Compound, Space group, Method, Result
ordered Mg0.5Hg0.5Se0.75Te0.25, R3m, PET-OMat-S (machine-learned potential), Hill shear modulus 14.77 GPa; Young's modulus E in the Hill approximation 39.49 GPa; Poisson's ratio (Hill) 0.337; vL (polycrystal) 3.279 km/s; transverse elastic wave velocity in the polycrystal 1.628 km/s; Debye temperature from elastic constants 174.4 K
AlGaInSe3, Cm, PET-OMat-S+D3(BJ) (machine-learned potential), Hill shear modulus 14.31 GPa; Young's modulus E in the Hill approximation 36.13 GPa; Poisson's ratio (Hill) 0.262